Calculated properties

We ran PBEsol on monoclinic Li2CuO2 (C2/c) ([100] axis strained uniaxially by -0.5%) and found that its electronic density of states near the Fermi level (within about 0.2 eV) is 0.686 states/eV per atom, its strain energy is 0.087 meV/atom and its uniaxial stress (tension positive) is -0.583 GPa.

We ran PBE on monoclinic Hf4PtCd (C2/m) and found that its electronic density of states near the Fermi level (within about 0.2 eV) is 0.605 states/eV per atom.

When tetragonal SrZn2Ge2 (I4/mmm) (+2% [100] uniaxial strain, lateral dimensions fixed) is calculated with r2SCAN, the electronic density of states near the Fermi level (within about 0.2 eV) is 0.178 states/eV per atom, the strain energy is 2.645 meV/atom and the uniaxial stress (tension positive) is 2.072 GPa.

We ran LDA on D022 VNi3 (I4/mmm) and found that its electronic density of states near the Fermi level (within about 0.2 eV) is 0.656 states/eV per atom and its mean Fermi speed is 2.751 10⁵ m/s.

We ran vdW-DF-C09 on trigonal PdNiCu2Sn4 (P-3m1) (lattice fixed to that of PdNiAu2Sn4) and found that its electronic density of states near the Fermi level (within about 0.2 eV) is 0.434 states/eV per atom.

We ran r2SCAN+D3(BJ)-ATM on β-Nb2N (P-31m) ((0001) biaxial strain, ε_∥ = +2.4%, ε_⊥ = 0) and found that its electronic density of states near the Fermi level (within about 0.2 eV) is 0.386 states/eV per atom.

We ran PW91 on rhombohedral VWCO (R3m) and found that its electronic density of states near the Fermi level (within about 0.2 eV) is 0.492 states/eV per atom and its mean Fermi speed is 4.036 10⁵ m/s.

We ran revTPSS on Ti3MoN2 (Imm2) (+1.5% uniaxial strain along [001]) and found that its electronic density of states near the Fermi level (within about 0.2 eV) is 0.709 states/eV per atom.

When GaVC2 (P3m1) (+4.5% uniaxial strain along [0001]) is calculated with PBEsol (remark: doubtful), the electronic density of states near the Fermi level (within about 0.2 eV) is 0.260 states/eV per atom and the strain energy is 4.228 meV/atom.

We ran rev-vdW-DF2 on monoclinic AlBSb2 (C2/m) and found that its electronic density of states near the Fermi level (within about 0.2 eV) is 0.274 states/eV per atom.

When Ti2MoPtSi4 (Pm) (+3% biaxial strain in the (001) plane, other dimensions held) is calculated with WC, the electronic density of states near the Fermi level (within about 0.2 eV) is 0.724 states/eV per atom.

When tetragonal ordered Sn0.5Ge0.5 (I-4m2) is calculated with LDA (VWN), the electronic density of states near the Fermi level (within about 0.2 eV) is 0.433 states/eV per atom and the mean Fermi speed is 12.28 10⁵ m/s.

When orthorhombic WPt (Pmma) ((100) in-plane biaxial strain of -2%) is calculated with LDA, the electronic density of states near the Fermi level (within about 0.2 eV) is 0.639 states/eV per atom, the mean Fermi speed is 4.194 10⁵ m/s, the strain energy is 28.27 meV/atom and the mean biaxial stress (tension positive) is -15.96 GPa.

We ran r2SCAN on rhombohedral AuAgAl (R3m) and found that its electronic density of states near the Fermi level (within about 0.2 eV) is 0.265 states/eV per atom.

We ran LDA on rhombohedral NbMoCSi (R3m) ((11-20) in-plane biaxial strain of -2.4%) and found that its electronic density of states near the Fermi level (within about 0.2 eV) is 0.788 states/eV per atom and its mean Fermi speed is 3.622 10⁵ m/s.

We ran PW91 on FePt2 (P-3m1) and found that its electronic density of states near the Fermi level (within about 0.2 eV) is 0.793 states/eV per atom, its mean Fermi speed is 4.924 10⁵ m/s, its spin polarisation near the Fermi level is -34.81 % and its maximum site-projected spin moment is 3.009 μ_B.